First-principles data

crystal  space group  system  method  remark  effective mass of electrons [m0]
Cd7Se3Te4  R3m  -  mBEEF  -  0.10
C10H6F6N2O2  P-1  at 2 GPa  rVV10  -  1.83
RuKO3  P2_1/c  -  r2SCAN  doubtful  4.60
ordered In0.25Ga0.75P  P3m1  -1% isotropic strain within the (10-10) plane  GAM  -  0.21
layered perovskite Ta2SrK2O7  -  -  r2SCAN  -  0.46
Zn3Mg2SSe4  R3m  +3% equibiaxial strain in (10-10), other strain components zero  PBEsol  -  0.13
alpha-WLa2O6  -  -0.75% isotropic strain within the (001) plane  TASK  -  1.79
GaKBr6  P1  -3% strain applied along the [001] axis  r2SCAN  doubtful: the k-points may have missed a band edge, or a crossing of bands  2.76